First-principles data

We ran RPBE on Ir/Ir(111), single adatom at a B-type step with alternating Ir and Al edge atoms (remark: the adatom is metastable, as it's lower once it enters or rearranges the surface; the added element's arrangement is assumed) and found that its E_step − E_terrace (adatom at the lower step edge) is -0.933 eV.
We ran one-shot HSE06 on r²SCAN+rVV10 orbitals and geometries on a freestanding (111)-oriented film of R3-phase HfO2 (5 cation layers thick) (indexed on a 5.1 × 5.1 × 5.1 Å cell, bare, faces named by its polarization as cut) (remark: not checked against measurements; the film left that phase as it relaxed, and what it became depends on the search; the k-mesh can miss a band edge) and found that its surface ionization energy at the positive end of the polarization is 5.77 eV, its ionization energy of the negative polar surface is 8.03 eV, its electron affinity E_vac − E_C on the side with positive bound polarization charge is 1.71 eV, its electron affinity (negative polarization face) is 3.97 eV and its calculated bandgap energy (counting any surface states) is 4.06 eV.
When the gas-phase reaction Al(CH3CH(CH2)CH3)2(EtCp) → Al(CH3CH(CH2)CH3)(EtCp)(CH3) + CH3CHCH2 is calculated with CCSD(T)//PBE0-D3(BJ) (remark: not checked against measurements), the heat of reaction, ΔH, at 298 K is 79.8 kJ/mol.
We ran LAK on r²SCAN geometries on an In atom (bonded to 6 O; 3.77 Å from the defect) at an O vacancy holding one H (charge -1; as H on metal; the missing O was bonded to 1 Ga and 2 Zn; nearest metals Ga at 1.8 Å, Zn at 2.0 Å, Zn at 2.7 Å, Ga at 3.0 Å and Ga at 3.3 Å) in a-InGaZnO4 cooled at a rate of 3 × 10¹² K/s (remark: such values missed their lab check, which had only other elements; a learned potential made the glass; metals trap two of the electrons, and in HSE06 such forms are almost never as stable as charge +1; includes a lasting rearrangement of the glass; the sign means little, as η is near 1) and found that its nuclear quadrupole interaction constant C_Q(¹¹⁵In) is -119 MHz.
When Si(Hf) substitutional point defect at the 180° domain wall with (010) wall plane in FE orthorhombic Pca2_1 Hf0.5Zr0.5O2 (with the tetragonal pattern kept and the polar layers in register, cations ordered in planes that alternate along c, charge 0, defect at (0, 0, 0) of the non-polar parent's cell, one defect per 53 Å² of wall, wall moving with oxygen staying in its cation tetrahedron) is calculated with HSE06 on r²SCAN+rVV10 geometries (remark: not checked against measurements; the defect partly reverses its neighbours), the ΔE‡ of the domain-wall step through the defect, easier direction is 0.065 eV, the energy barrier for the domain wall to step through the defect in the harder direction is 0.465 eV, the ΔE_barrier for the DW to pass the defect, overall, easier direction is 0.992 eV and the highest overall energy barrier for domain-wall motion past the defect in the harder direction is 0.993 eV.
When the gas-phase reaction InMe3 → InMe2 + Me is calculated with a collision-limit estimate on CCSD(T)//PBE0-D3(BJ) (remark: not checked against measurements), the log10 of the upper-bound first-order rate constant (s⁻¹) in the high-pressure limit at 200 °C is -11.0, the log10 of the upper-bound first-order rate constant (s⁻¹) in the high-pressure limit at 300 °C is -5.9 and the log10 of the upper-bound first-order rate constant (s⁻¹) in the high-pressure limit at 400 °C is -2.3.
When copper (110) surface, bare before adsorption, with 1.4 × 10¹⁴ I atoms/cm² adsorbed (0.72 nm² cell) is calculated with r²SCAN+rVV10, the initial mean Bader charge of surface Cu later bonded to 1 added I is 0.00 e, the mean QTAIM (Bader) atomic charge of surface Cu in the modified surface, 1 added I attached is 0.07 e, the initial mean bond distance to back-bonded Cu neighbours, intact bonds, for surface Cu that takes up 1 added I is 2.474 Å and the mean bond distance from surface Cu carrying 1 added I to its back-bonded Cu neighbors, intact bonds, after modification is 2.497 Å.
We ran ωB97X-D3(BJ) on the reactant complex of the gas-phase insertion GaF3 + SiF2 → Ga(SiF3)F2 (singlet) and found that its molar entropy at 298 K and 1 bar referenced to the isolated reactants is -157.3 J/(mol K), its internuclear distance R(Ga–F) of the additional bond between the two reactant fragments is 1.90 Å, its MBO(Ga–F) for the additional bond between reactants 1 and 2 is 0.54 and its Hirshfeld charge of the first reactant fragment is 0.01 e.
When the vacancy-mediated Nb self-diffusion jump in Nb (space group Im-3m, #229) (2.86 Å jump with fractional vector 0.5, 0.5, 0.5) is calculated with r²SCAN + a wind-force scattering model (remark: this method missed its lab check; its sign is often wrong in transition metals), the wind effective valence times resistivity, K, with the current parallel to the atomic jump (negative sign for a wind force along the electron flow) is 124 uOhm cm.
We ran r²SCAN+rVV10 on the reaction [S]* + Ru(EtCp)2 → EtCp* + [S]Ru(EtCp) (Ru(EtCp)2 = bis(ethylcyclopentadienyl)ruthenium) at a full inhibitor layer of benzenethiol (bound by PhSH → C6H5* + S* + ½ H2; 1.9 per nm²) on bare Ru(0001) slab (1.57 nm² cell) (remark: not checked against measurements; the separated products may be too high) and found that its energy of the separated products relative to the separated reactants is 4.82 eV.
When an O atom (bonded to H and O, and to Si of the surface) of intact adsorbed H2O2 on bare (010) surface of NiSi (space group Pnma, b < a and b < c) (coverage 0.89 per nm²) is calculated with RPBE ΔSCF on r²SCAN+rVV10 geometries (remark: not checked against measurements; the thin slab distorts; the surface is metastable, as it has a lower form; at best metastable, as a reacted form is lower), the ΔBE(O 1s) vs. O bonded to H and O in H2O2(g), adsorbate-free work function added is -2.82 eV.
We ran rev-vdW-DF2//r²SCAN+rVV10 on MoCl5 adsorbed on a full inhibitor layer of butylphosphonic acid (bound by BuPO3H2 + OH* → PC4H10O3* + H2O; 3.4 per nm²) on a-SiO2 with a surface OH coverage of 4.1 per nm² (1.45 nm² cell) (remark: not checked against measurements; one patch of a glass that a learned potential made; the slab has a lower form) and found that its non-dissociative adsorption energy (negative if bound) is -0.63 eV.
We ran harmonic transition-state theory on RPBE//rev-vdW-DF2 on the reaction SiBr* + H* → HBr* + Si* on Si-terminated C54-TiSi2(111) (remark: only an estimate, as no saddle converged) and found that its log10 k_fwd (s⁻¹ per site, unit coverages) at 200 °C is -1.8, its log10 k_fwd (s⁻¹ per site, unit coverages) at 300 °C is 0.9 and its log10 k_fwd (s⁻¹ per site, unit coverages) at 400 °C is 2.8.
We ran PBE0-D3(BJ)//ωB97X-D3(BJ) on the gas-phase dissociative ionization e⁻ + GeH2(NMe2)2 → GeH(NMe2)2 + H⁺ + 2 e⁻ (remark: not checked against measurements) and found that its reaction threshold energy from thermochemistry at 0 K is 16.89 eV.
When the gas-phase dissociative electron attachment e⁻ + MoEtCl3 → MoCl3 + C2H5⁻ is calculated with r²SCAN-D4//ωB97X-D3(BJ) (remark: not checked against measurements), the reaction threshold energy from thermochemistry at 0 K is 2.64 eV.
When an isolated pair of neutral P and Co atoms (lowest electronic state found, head-on collision, by centre-of-mass energy) is calculated with scalar-relativistic Hartree-Fock (remark: not checked against measurements), the minimum approach distance at an energy of 1 eV is 1.998 Å, the minimum approach distance at an energy of 3 eV is 1.771 Å, the minimum approach distance at an energy of 10 eV is 1.455 Å, the minimum approach distance at an energy of 30 eV is 1.161 Å, the minimum approach distance at an energy of 100 eV is 0.890 Å and the minimum approach distance at an energy of 300 eV is 0.684 Å.
When Al on Ti's site in a stack of amorphous Ta2O5 between TiN(001) electrodes with 5.2 more O per nm² (in the electrode's outer plane at interface 1, at a site bonded to 5 N + 1 O, 8.6×10¹³ per cm²) is calculated with r2SCAN meta-GGA (remark: one site in one model; only its sign was checked against measurements), the ΔΦ_e, positive for increasing effective work function is 0.08 eV.
When an O atom (neighbours In at 2.09 Å (which has 5 O), In at 2.15 Å (7 O), Zn at 2.17 Å (5 O), In at 2.18 Å (5 O)) in amorphous mixed oxide of indium, gallium and zinc in the atomic proportions 3:1:2 (defect-free, quenched sample 7) is calculated with r2SCAN meta-GGA (remark: not checked against measurements; a learned potential made the glass), the O 1s binding energy shift in the initial-state approximation, relative to the O mean in the pristine film is 0.10 eV.
We ran transition-state theory on optB88-vdW//r²SCAN+rVV10 (no better than guessing on published processes) on the initial uptake of Hf(NO3)4 after the inhibitor aniline (100 Pa; a full layer wherever it stays) on bare Cu(111) versus amorphous SiO2 with 4.1 OH per nm² (precursor at 10 Pa) (remark: r2SCAN+rVV10 missed its lab check on sticking probabilities; first steps on ideal surfaces, not a film's selectivity; one patch of a glass that a learned potential made; the limits are for a further step that takes 1 s or no time; the slab has a lower form; this approach missed its lab check on selectivity; uptake on Cu(111) is rough) and found that its log10 uptake-rate ratio, Cu(111) over SiO2, at 150 °C (lower bound) is 0.0 and its upper limit of the log10 uptake-rate ratio Cu(111)/SiO2 at 150 °C is 1.5.
When the reaction 1/2 H2(g) → H(surface) on nickel (100) surface, bare before adsorption, with 8.3 × 10¹⁴ H atoms/cm² adsorbed (0.96 nm² cell) is calculated with r²SCAN+rVV10 (remark: this method missed its lab check), the average reaction energy from zero to this coverage is -0.62 eV and the incremental reaction energy, averaged from 4.2 per nm² up to this coverage is -0.62 eV.
When a C interstitial complexed with Al at a substitutional site in c-Si (charge 0, spin 1/2, about C2v symmetry, nucleus: Si with 3 Si at 2.33 to 2.34 Å and 1 Al at 2.35 Å, 3.51 Å from the atom with the most spin, mean of 2 alike) is calculated with HSE06 hybrid DFT (remark: the isotropic part lacks core polarization), the ²⁹Si HFC A_xx (principal value of smallest magnitude) is -32.2 MHz, the intermediate-magnitude principal value of the ²⁹Si hyperfine tensor is -32.7 MHz and the silicon-29 hyperfine interaction along the principal axis of strongest coupling is -47.6 MHz.
We ran a mean-field microkinetic model on optB88-vdW//rev-vdW-DF2 (worse than guessing on published processes) on thermal ALD of Mo on Mo(110) using CpMo(CO)2(NO) followed by N2H4 (doses: 10 Pa for 2 s then 100 Pa for 10 s, with 5 s purges) (remark: this model missed its lab check; the model has no sink for the precursor's carbon, so any that stays limits growth; saturation is unsure, as dense layers rebuild the surface; self-limited growth, with solid C favoured; not yet steady) and found that its net Mo loading per cycle at T = 400 °C is 0.25 atoms/nm².
We ran r²SCAN+rVV10 on a 3-atom Co cluster on bare tetragonal W2N(001), of the β-Mo2N type (lowest form found, including any reaction with the surface) (remark: this method missed its lab check; it reacts with the surface, and a lower structure may well be missing; the slab's magnetism may be an artefact; its magnetic state differs between methods; the surface is metastable, as it has a lower form; the reference is hcp Co, though this method puts fcc lower) and found that its E_form per atom (vs. bulk metal) is -0.24 eV.
We ran r2SCAN meta-GGA on Hf on Si's site paired with one Si vacancy in HfSi (space group Pnma) (remark: not checked against measurements; uses lower magnetic states in which it wasn't relaxed) and found that its saddle-point volume minus initial-state volume for a jump along c is 12.0 Å^3, its Vineyard attempt frequency along c is 4.0 THz and its magnitude of the imaginary frequency at the saddle point along c is 2.7 THz.
We ran scalar-relativistic r²SCAN on the Mn–Sr pair (neutral atoms, isolated) (lowest electronic state found, positive if the Sr end is positive) and found that its dipole moment μ at an interatomic distance of 0.25 Å is 2.91 D, its dipole moment μ at an interatomic distance of 0.3 Å is 2.99 D, its dipole moment μ at an interatomic distance of 0.35 Å is 3.18 D, its dipole moment μ at an interatomic distance of 0.4 Å is 2.93 D, its dipole moment μ at an interatomic distance of 0.45 Å is 2.08 D and its dipole moment μ at an interatomic distance of 0.5 Å is -0.08 D.
When a Cl atom (bonded to Hf, and to Al of the surface; one of 2 alike) of intact adsorbed HfCl4 on clean amorphous Al2O3 surface (coverage 0.90 per nm²) is calculated with HSE06 ΔSCF on r²SCAN+rVV10 geometries (remark: its lab check passed, but had no case like this; one small patch, and a learned potential made the glass; at best metastable, as a reacted form is lower), the BE(Cl 2p3/2) relative to E_vac of the surface prior to adsorption (single-line experimental calibration) is 205.42 eV.
When the aqueous oxidation of the Ge-Si bond of Ge(OH)2F-SiH3 (a cluster model of SiGe) by HO2⁻ (3 further explicit waters, etchant at 1 mol/L, multistep oxidation) is calculated with LC-ωPBE-D3(BJ)/SMD//B3LYP-D4 (remark: this method missed its lab check), the Gibbs energy of the fourth transition state relative to the separated reactants (Si-O forms and 2 H transfers, 25 °C) is 6.8 kJ/mol, the Gibbs energy of the fourth intermediate relative to the separated reactants (with the bond broken and nothing in its place, 25 °C) is -21.7 kJ/mol, the Gibbs energy of the fifth transition state relative to the separated reactants (Si-O breaks and H transfer, 25 °C) is -21.2 kJ/mol, the Gibbs energy of the fifth intermediate relative to the separated reactants (with the bond broken and nothing in its place, 25 °C) is -66.4 kJ/mol, the Gibbs energy of the sixth transition state relative to the separated reactants (Ge-O forms, O-O breaks and H transfer, 25 °C) is 31.7 kJ/mol and the Gibbs energy ΔG of the post-reactive complex relative to the reactants at infinite separation (25 °C) is -481.9 kJ/mol.
We ran r2SCAN meta-GGA on Nb at the Mo(110)/α-quartz SiO2(0001) coincidence interface with O-terminated SiO2 (one solute atom per 1.19 nm², matched at 17:6 surface cells, rotated by 4.7°, SiO2 strained by -0.9% and -4.3%) (remark: not checked against measurements; an idealized interface, with no sites tried inside the SiO2; the partner has distorted; the conductor would break within itself first; the fracture surfaces are metastable; the bare oxygen-rich face may have a lower form) and found that its solute free-surface segregation energy, Mo fracture surface vs bulk Mo substitutional site (negative if favourable) is -0.19 eV.
When gaseous GaEtCl⁻ (singlet, anion of: chloro(ethyl)gallium) is calculated with ωB97X-D3(BJ), the Ga–C distance (center to ligand) is 2.077 Å, the Ga–Cl distance is 2.399 Å and the C-Ga-Cl bond angle is 93 deg.
When SiH3OH* dissociation to SiH3* + OH* over the Ru/Si-terminated CsCl-type RuSi(110) slab is calculated with optB88-vdW//rev-vdW-DF2 (remark: not checked against measurements), the energy change of the surface reaction, each species adsorbed on its own is 0.46 eV.
We ran RPBE//r²SCAN+rVV10 on the reaction In* + 3 F* + 2 CH4(g) → In vacancy + InF(CH3)2(g) + 2 HF(g) at a top In atom (originally bonded to 6 F) on InF3 (01-12) (1.17 nm² cell) (remark: r2SCAN+rVV10 missed its lab check on which materials etch) and found that its energy change of the overall reaction per etched atom is 4.64 eV.
We ran B3LYP-D4/C-PCM on the second intermediate state on the reaction path for Ga–P bond rupture by H3PO4 in water-solvated Ga(OH)2(H2O)-PH2 (cluster model for GaP) (3 further explicit waters, etchant at 1 mol/L, a path on which the metal first binds the new group; at this point: with the bond whole and a new group other than water on the metal) and found that its distance between the central Ga and the leaving P is 2.640 Å.